DFT results

ScIn<sub>2</sub>AlO<sub>6</sub> in P-6m2, hexagonal | GGA-PBEsol | m<sub>e</sub>* 0.27 m₀
Fe7Pt8Ni in Cmmm, at 16 GPa | GGA-PBEsol | total magnetic moment per atom 1.4 μ_B/atom
elemental iron in I4/mmm, tetragonal, under biaxial strain of -2.4% in the (110) plane | GGA-PBE | theoretical band gap 0.0 eV; vs lab value: unstrained Fe (Im-3m): band gap 0 eV (a metal, no gap)
Sr<sub>2</sub>ZrTiO<sub>6</sub> in Pmm2, orthorhombic | GGA-PBE | V/N 14 Å^3/atom
CsMgBr3 in P63/mmc | GGA-PBEsol | volumetric mass density 4.128 g cm⁻³ | mean NN distance 2.884 Å | a-axis length 7.551 Å | c-axis length 6.466 Å | Mg-site bond length averaged over the 6 nearest neighbours 2.660 Å
MgInAlO<sub>4</sub> in R3m, rhombohedral, uniaxial [1-100] strain of -1% | PBE+D4 | theoretical band gap 2.7 eV
LuAl2GaO6 in R3 | GGA-PBEsol | m<sub>e</sub>* 0.36 m₀
MnFe<sub>2</sub>Ni<sub>3</sub> in P4/mmm, tetragonal | MEAM (force field) | polycrystalline shear modulus in the Voigt-Reuss-Hill approximation 68.02 GPa | E<sub>VRH</sub> 180.4 GPa | c<sub>11</sub> 315.9 GPa | c<sub>12</sub> 84.17 GPa | c<sub>13</sub> 114.8 GPa | c<sub>33</sub> 296.1 GPa
beta-cristobalite silicon(IV) oxide in Fd-3m, cubic, uniaxial [001] strain of -2.4% | PBE+D3(BJ) | m<sub>e</sub>* 1.19 m₀; vs lab value: SiO2 (amorphous): electron mass 0.5 m_e (film, tunnelling effective mass, thermally grown thin oxide, Fowler-Nordheim tunnelling)
CoAgAl in F-43m | LDA (remark: not the ground state) | total magnetic moment per atom 0.5 μ_B/atom
WMoO<sub>6</sub> in P4/mmm, tetragonal, P = 10 GPa | GGA-PBEsol | V/N 13 Å^3/atom
ScCu2InO4 in C2/m, -3% biaxial strain in the (001) plane | LDA (remark: doubtful) | hole eff. mass (directional harmonic avg.) 2.625 m₀ | energy difference ΔE with respect to the unstrained lattice 18.50 meV atom⁻¹
Nb<sub>3</sub>TiC<sub>3</sub>Si in P3m1, trigonal | MACE-MPA-0 (machine-learned potential) | B<sub>0</sub> 224 GPa
KNbO3 in Amm2, started as Amm2 | B3PW91 | theoretical smallest valence-to-conduction band gap at the same k-point 4.651 eV
Hg<sub>3</sub>S<sub>2</sub>Te in C2, monoclinic, under biaxial strain of +2.4% in the (100) plane | GW (G₀W₀@PBE) | theoretical band gap 1.2 eV
Au<sub>2</sub>CuSn in P-6m2, hexagonal | PET-OMat-S (machine-learned potential) (remark: doubtful: it relaxed to a cell whose proportions differ from the given one's by over 8%) | lowest zone-centre optic mode frequency (negative when imaginary) 63.95 cm^-1
4H-carborundum in P6<sub>3</sub>mc, hexagonal, under biaxial strain of +1.2% in the (0001) plane | PET-OMAD-S+D3(BJ) (machine-learned potential) | energy difference ΔE with respect to the unstrained lattice 5.303 meV atom⁻¹ | average of the two in-plane principal stresses (tension taken as positive) 6.791 GPa
AgInSn<sub>2</sub> in P-6m2, hexagonal | MACE-MPA-0 (machine-learned potential) | V/N 27 Å^3/atom
NaLiGa2Te4 in I-42m | HSE | theoretical band gap 1.4 eV
zinc-blende ZnS, under biaxial strain of +2.4% in the (001) plane | GGA-PBE | lowest zone-centre optic mode frequency (negative when imaginary) 248.5 cm^-1 | ⟨ε<sub>∞</sub>⟩ 5.962 | long-wavelength index of refraction (isotropic average) 2.442; vs lab value: unstrained ZnS (zincblende, F-43m): electronic permittivity 5.07, refractive index 2.26 (at 3000 nm)
GeHf<sub>5</sub>N<sub>8</sub> in R-3m, rhombohedral | PET-OMat-S (machine-learned potential) | formation energy from the elements -1.3 eV atom⁻¹
rh-diindium trioxide, uniaxial [0001] strain of +1.5% | GGA-PBEsol | energy difference ΔE with respect to the unstrained lattice 1.259 meV atom⁻¹ | tension-positive uniaxial stress 2.274 GPa
Sn<sub>2</sub>GeSiO<sub>8</sub> in C2/m, monoclinic | GGA-PBE (remark: doubtful: it includes the strain energy of another functional's geometry) | ΔE vs. P2/m order -13.75 meV atom⁻¹
VFeCoGe in F-43m, cubic, uniaxial ε_[111] = -2.25%, ε<sub>⊥</sub> = 0 | LAK | theoretical band gap 0.0 eV
Ba<sub>2</sub>ZrNbO<sub>6</sub> in P4/mmm, tetragonal | GGA-PBE | DOS near E<sub>F</sub> (about ±0.2 eV) 0.215 states/eV per atom
Ag₅AsBr₂ in #166, under 1.5 GPa | GGA-PBEsol | DOS near E<sub>F</sub> (about ±0.2 eV) 0.224 states/eV per atom
LiVNBr in P-6m2, hexagonal, P = 4 GPa | r²SCAN | total magnetic moment per atom 0.3 μ_B/atom
H<sub>12</sub>CrP<sub>4</sub>Cl<sub>2</sub>I in C2/m, monoclinic | PET-OMat-S (machine-learned potential) | polycrystalline shear modulus in the Voigt-Reuss-Hill approximation 2.12 GPa | E<sub>VRH</sub> 5.59 GPa | Poisson's ratio ν<sub>H</sub> in the Hill approximation 0.317 | v<sub>L</sub> (polycrystal) 2.217 km/s | transverse elastic wave velocity in the polycrystal 1.149 km/s | Debye temperature Θ<sub>D</sub> from the average sound velocity 141.2 K
AgInSn in F-43m, cubic | PET-MAD-S 1.6 (machine-learned potential) | formation energy from the elements 0.1 eV atom⁻¹
IrInP in F-43m, cubic, in the IrInAs lattice | LDA | DOS near E<sub>F</sub> (about ±0.2 eV) 0.531 states/eV per atom | avg. Fermi velocity v<sub>F</sub> 5.658 10⁵ m/s
copper(II) aluminate spinel, in the CuGa<sub>2</sub>O<sub>4</sub> lattice | GGA-PBEsol | c<sub>44</sub> 71.82 GPa | largest single-site spin moment (m<sub>max</sub>) 0.609 μ_B | Poisson's ratio ν<sub>H</sub> in the Hill approximation 0.315 | v<sub>L</sub> (polycrystal) 6.993 km/s | transverse elastic wave velocity in the polycrystal 3.636 km/s | Debye temperature Θ<sub>D</sub> from the average sound velocity 556.6 K
CdHg4S4Te in R3m | MACE-MPA-0 (machine-learned potential) | lowest zone-centre optic mode frequency (negative when imaginary) 17.69 cm^-1